Simulation summary

When Hf2SSe2Te [P3m1, #156] (uniaxial strain ∥ [11-20]: +0.75%) is calculated with r2SCAN+D3(BJ), the mean transverse strain ε_trans is -0.138 %. We ran HSE06 on Cs2LiInCl6 [P-3m1] (+1.5% uniaxial strain along [1-100]) and found that its mean transverse strain ε_trans is -0.276 %. When NaAg2ScCl6 [R-3] (+1% uniaxial strain along [1-100]) is calculated with r²SCAN, the mean transverse strain ε_trans is -0.353 %. When Ag2Cs3Cl2Br3 [I4/mmm, #139] (uniaxial strain ∥ [110]: -2%) is calculated with r²SCAN, the mean transverse strain ε_trans is 0.433 %. When Cd2Be2S3Se [R3m] (-1% uniaxial strain along [1-100]) is calculated with r²SCAN, the mean transverse strain ε_trans is 0.290 %. When VPt [P4/mmm] (-1% uniaxial strain along [001]) is calculated with r²SCAN, the mean transverse strain ε_trans is 0.237 %. We ran r²SCAN on Y2ZnIn [P4/mmm] (+1.2% uniaxial strain along [001]) and found that its mean transverse strain ε_trans is -0.449 %. We ran r²SCAN on In7P2As2Sb3 [R3m, #160] (uniaxial strain ∥ [0001]: -2.4%) and found that its mean transverse strain ε_trans is 0.594 %. When gallium(III) antimonide (GaSb) [R-3m, #166] (uniaxial strain ∥ [0001]: -2%) is calculated with r²SCAN, the mean transverse strain ε_trans is 0.411 %. We ran r²SCAN on BiHgLiF6 [P3, #143] (uniaxial strain ∥ [0001]: +1%) and found that its mean transverse strain ε_trans is -0.409 %. When anti-CdI2-type dititanium monoxide [P-3m1, #164] (uniaxial strain ∥ [1-100]: +1%) is calculated with r²SCAN, the mean transverse strain ε_trans is -0.234 %. When rhombohedral perovskite lanthanum aluminium oxide (uniaxial strain ∥ [0001]: +0.8%) is calculated with r²SCAN, the mean transverse strain ε_trans is -0.150 %. We ran r²SCAN on ZnPt3V2 [P4/mmm, #123] (uniaxial strain ∥ [001]: +0.75%) and found that its mean transverse strain ε_trans is -0.209 %. When K3HCl2 [P-3m1, #164] (uniaxial strain ∥ [11-20]: +0.75%) is calculated with r²SCAN, the mean transverse strain ε_trans is -0.220 %. When lead metatantalate (PbTa2O6) [P4/mmm, #123] (uniaxial strain ∥ [001]: +1.5%) is calculated with r²SCAN, the mean transverse strain ε_trans is -0.381 %. We ran r²SCAN on AlGa3P2Sb2 [P3m1, #156] (uniaxial strain ∥ [11-20]: -2%) and found that its mean transverse strain ε_trans is 0.424 %. When Mg2Cu3S4Te [R3m] (+1.5% uniaxial strain along [0001]) is calculated with r²SCAN, the mean transverse strain ε_trans is -0.422 %. We ran r²SCAN on Nb2SrBa3O9 [P-3m1, #164] (uniaxial strain ∥ [11-20]: +2%) and found that its mean transverse strain ε_trans is -0.692 %. We ran r²SCAN on hcp Ru [P63/mmc] (+1.5% uniaxial strain along [0001]) and found that its mean transverse strain ε_trans is -0.325 %. We ran r²SCAN on GaIn2La3 [P-3m1, #164] (uniaxial strain ∥ [11-20]: +0.75%) and found that its mean transverse strain ε_trans is -0.224 %. When AgSr2LiO4 [P4/mmm, #123] (uniaxial strain ∥ [001]: +3%) is calculated with HSE06, the mean transverse strain ε_trans is -0.286 %. We ran HSE06 on Na4Fr4Te3Se [I4mm, #107] (uniaxial strain ∥ [110]: +2%) and found that its mean transverse strain ε_trans is -0.577 %. When SnZrS2Te2 [P3m1, #156] (uniaxial strain ∥ [11-20]: +1.5%) is calculated with rVV10, the mean transverse strain ε_trans is -0.584 %.